KFe3(CO3)4 (C2, #5); r2SCAN+U shifted to the HSE06 gap; long-wavelength refractive index 1.86; high-frequency relative permittivity 3.45; index of refraction at 589 nm 1.87; birefringence in the long-wavelength limit 0.238; optical anisotropy Δn (589 nm) 0.186; photon energy at which the direct absorption coefficient reaches 1 μm⁻¹ 1.12 eV
VIrSn (F-43m, #216); r2SCAN meta-GGA; cell volume per atom 18.4 Å3/atom
La2Te5O13 (P-1, #2); HSE06 hybrid DFT; calculated lowest direct bandgap 4.38 eV; calculated band gap including spin-orbit coupling 4.30 eV; calculated direct band gap with SOC 4.33 eV
YRhGa5 (P4/mmm, #123); r2SCAN meta-GGA; (ρλ)_max (worst transport axis) 22.3 ×10⁻¹⁶ Ω m²
Bi2AlSe4Br (C2/m, #12); r2SCAN+rVV10; enthalpy of formation -0.68 eV/atom
SrHgBe2F8 (C2/m, #12); r2SCAN meta-GGA; splitting of the top two valence bands 0.25 eV
LiGa(PO4)F (P-1); r2SCAN shifted to the HSE06 gap; refractive index (589 nm, 9° from c) 1.61; refractive index at 589 nm for light polarized at 42° to a 1.62; real part of the refractive index at 589 nm with the electric field 21° off the b axis 1.63
RhPd7 (Fm-3m); r2SCAN meta-GGA; minimum Pd–Pd interatomic distance 2.76 angstrom; Rh–Pd nearest-neighbor distance 2.76 angstrom